First-principles data

transition-state theory on rev-vdW-DF2//r2SCAN+rVV10 (no better than guessing on published processes) predicts that the initial uptake of PH3 with no inhibitor on Si(110), with one H on each top Si atom versus amorphous SiO2 with 4.1 OH per nm² (precursor at 10 Pa) (remark: this method missed its lab check on sticking probabilities; first steps on ideal surfaces, not a film's selectivity; one patch of a glass that a learned potential made; the limits are for a further step that takes 1 s or no time; the slab has a lower form; this approach missed its lab check on selectivity) has a lower limit of log10 of the uptake rate on H-terminated Si(110) over that on SiO2 (400 °C) of 0.3, a lower limit of log10 of the uptake rate on H-terminated Si(110) over that on SiO2 (500 °C) of 0.3, a lower limit of log10 of the uptake rate on H-terminated Si(110) over that on SiO2 (600 °C) of 0.4, a upper limit of log10 of the uptake rate on H-terminated Si(110) over that on SiO2 (400 °C) of 5.9, a upper limit of log10 of the uptake rate on H-terminated Si(110) over that on SiO2 (500 °C) of 5.3 and a upper limit of log10 of the uptake rate on H-terminated Si(110) over that on SiO2 (600 °C) of 4.9.